DFT results

With DFT-r2SCAN, we obtain for tetragonal Nb$_{3}$V (P4/mmm) a density of 8.091 g/cm³, an average nearest-neighbor distance of 2.801 Å, a lattice parameter a of 4.564 Å, a unit-cell edge length c of 3.247 Å and an average distance from the Nb site to its 8 nearest neighbors of 2.801 Å.
Calculations on rhombohedral CdGa$_{2}$Se$_{2}$ (R$\bar{3}$m) with DFT-PBEsol yield a density of 5.232 g/cm³, an average nearest-neighbor distance of 2.696 Å, a lattice parameter a of 3.716 Å and an average distance from the Cd site to its 12 nearest neighbors of 3.713 Å.
With rVV10, we obtain for triclinic MnPtSe$_{4}$ (P$\bar{1}$) a density of 7.218 g/cm³, an average nearest-neighbor distance of 2.523 Å, a lattice parameter a of 3.716 Å, a b-axis lattice constant of 6.408 Å, a unit-cell edge length c of 6.590 Å and an average distance from the Se site to its 3 nearest neighbors of 2.541 Å.
With DFT-r2SCAN, we obtain for orthorhombic Al$_{3}$As$_{2}$N (Imm2) a density of 3.810 g/cm³, an average nearest-neighbor distance of 2.098 Å, a lattice parameter a of 3.694 Å, a b-axis lattice constant of 11.22 Å, a unit-cell edge length c of 5.148 Å and an average distance from the Al site to the atoms in its nearest-neighbour shell of 1.989 Å.
With DFT-r2SCAN, we obtain for tetragonal BCCo$_{2}$In$_{2}$Ni$_{4}$ (I4/mmm) a density of 8.764 g/cm³, an average nearest-neighbor distance of 2.066 Å, a lattice parameter a of 5.470 Å, a unit-cell edge length c of 7.665 Å and an average distance from the Co site to its 2 nearest neighbors of 1.916 Å.
Calculations on trigonal LuO$_{6}$SbZr (P312) with DFT-r2SCAN yield a density of 6.901 g/cm³, an average nearest-neighbor distance of 2.035 Å, a lattice parameter a of 5.338 Å, a unit-cell edge length c of 4.719 Å and an average distance from the Zr site to its 6 nearest neighbors of 2.101 Å.
With DFT-r2SCAN, we obtain for cubic GaHfIrMg (F$\bar{4}$3m) a density of 11.56 g/cm³, an average nearest-neighbor distance of 2.788 Å, a lattice parameter a of 6.439 Å and an average distance from the Ir site to its 8 nearest neighbors of 2.788 Å.
With DFT-HSE06, we obtain for Ba4SiGeTe8 (Pm) a density of 5.157 g/cm³, an average nearest-neighbor distance of 2.812 Å, a lattice parameter a of 7.688 Å, a b-axis lattice constant of 7.677 Å, a unit-cell edge length c of 9.603 Å and a lattice angle β of the conventional cell of 108.3 °.
Calculations on tetragonal KMnS$_{2}$ (I$\bar{4}$m2) with DFT-PBEsol (remark: not the ground state) yield a density of 2.980 g/cm³, an average nearest-neighbor distance of 2.509 Å, a lattice parameter a of 3.674 Å, a unit-cell edge length c of 13.06 Å and an average distance from the S site to its 2 nearest neighbors of 2.265 Å.
Calculations on tetragonal Co$_{4}$Mn$_{3}$Mo (I4/mmm) with DFT-PBEsol (remark: doubtful) yield a density of 9.392 g/cm³, an average nearest-neighbor distance of 2.494 Å, a lattice parameter a of 4.991 Å, a unit-cell edge length c of 7.048 Å, an average distance from Mo to its 12 nearest neighbors of 2.494 Å and an average distance from Mn to its 12 nearest neighbors of 2.494 Å.
With DFT-PBEsol, we obtain for MgSc2GeO6 (R-3) a density of 4.416 g/cm³, an average nearest-neighbor distance of 1.949 Å, a lattice parameter a of 5.263 Å, a unit-cell edge length c of 13.30 Å and an average distance from the Sc site to its 3 nearest neighbors of 2.037 Å.
With DFT-r2SCAN, we obtain for BaSr2Lu4O9 (R3) a density of 7.722 g/cm³, an average nearest-neighbor distance of 2.242 Å, a lattice parameter a of 5.906 Å, a unit-cell edge length c of 24.70 Å, an average distance from Ba to its 3 nearest neighbors of 2.736 Å and an average distance from Sr to its 3 nearest neighbors of 2.512 Å.
With DFT-r2SCAN, we obtain for InAlB2N4 (I-42m) a density of 5.051 g/cm³, an average nearest-neighbor distance of 1.745 Å, a lattice parameter a of 4.080 Å, a unit-cell edge length c of 8.667 Å and an average distance from the Al site to its 4 nearest neighbors of 1.875 Å.
Calculations on orthorhombic Ni$_{2}$Ta (Immm) with DFT-r2SCAN yield a density of 12.77 g/cm³, an average nearest-neighbor distance of 2.579 Å, a lattice parameter a of 3.147 Å, a b-axis lattice constant of 3.148 Å, a unit-cell edge length c of 7.829 Å and an average distance from the Ta site to its 12 nearest neighbors of 2.679 Å.
With DFT-PBEsol, we obtain for hcp In a density of 7.399 g/cm³, an average nearest-neighbor distance of 3.272 Å and a shortest interatomic distance involving In of 3.272 Å. In the lab, In (distorted ccp, I4/mmm) shows a density of 7.31 g/cm³.
With DFT-r2SCAN, we obtain for orthorhombic Cd$_{2}$PbS$_{2}$Se$_{2}$ (Fmm2) a density of 5.378 g/cm³, an average nearest-neighbor distance of 2.566 Å, a lattice parameter a of 8.313 Å, a b-axis lattice constant of 8.499 Å, a unit-cell edge length c of 11.43 Å and an average distance from the Pb site to its 4 nearest neighbors of 2.586 Å.
Calculations on cubic BaLaO$_{6}$Sn$_{2}$ (Fm$\bar{3}$m) with DFT-r2SCAN yield a density of 6.966 g/cm³, an average nearest-neighbor distance of 2.259 Å, a lattice parameter a of 8.346 Å and an average distance from the Sn site to its 6 nearest neighbors of 2.086 Å.
Calculations on monoclinic GeSiTi$_{2}$ (Pm) with DFT-r2SCAN yield a density of 5.320 g/cm³, an average nearest-neighbor distance of 2.507 Å, an average distance from Si to its 9 nearest neighbors of 2.611 Å and an average distance from Ge to its 9 nearest neighbors of 2.612 Å.
With DFT-r2SCAN, we obtain for orthorhombic In$_{2}$LaPdSi (Imm2) a density of 7.522 g/cm³, an average nearest-neighbor distance of 2.739 Å, a lattice parameter a of 4.296 Å, a b-axis lattice constant of 4.450 Å, a unit-cell edge length c of 11.62 Å and an average distance from the In site to the atoms in its nearest-neighbour shell of 2.745 Å.
Calculations on monoclinic AuBrI$_{3}$Tl (Cc) with r²SCAN+rVV10 yield a density of 6.336 g/cm³, an average nearest-neighbor distance of 2.720 Å, a lattice parameter a of 9.672 Å, a b-axis lattice constant of 13.79 Å, a unit-cell edge length c of 7.979 Å and a lattice angle β of the conventional cell of 121.9 °.
Calculations on hexagonal MgO (P6$_{3}$/m) with DFT-r2SCAN yield a density of 2.353 g/cm³, an average nearest-neighbor distance of 1.924 Å, a lattice parameter a of 7.645 Å, a unit-cell edge length c of 3.371 Å and an average distance from the Mg site to its 4 nearest neighbors of 1.974 Å. When MgO (periclase, Fm-3m) is measured, the density is 3.58 g/cm³ (298 K).
Calculations on tetragonal Al$_{3}$Co$_{4}$GaGe$_{4}$ (I4mm) with DFT-r2SCAN yield a density of 6.645 g/cm³, an average nearest-neighbor distance of 2.449 Å, a lattice parameter a of 5.562 Å, a unit-cell edge length c of 10.94 Å and an average distance from the Co site to its 12 nearest neighbors of 2.565 Å.
With DFT-r2SCAN, we obtain for orthorhombic HfPt$_{5}$ (Cmmm) a density of 20.12 g/cm³, an average nearest-neighbor distance of 2.781 Å, a lattice parameter a of 3.950 Å, a b-axis lattice constant of 12.02 Å, a unit-cell edge length c of 4.013 Å and an average distance from the Hf site to its 12 nearest neighbors of 2.808 Å.
With DFT-PBEsol, we obtain for orthorhombic Ga$_{2}$InP$_{3}$ (Imm2) a density of 4.424 g/cm³, an average nearest-neighbor distance of 2.381 Å, a lattice parameter a of 3.939 Å, a b-axis lattice constant of 11.83 Å, a unit-cell edge length c of 5.593 Å and an average distance from the P site to its 4 nearest neighbors of 2.419 Å.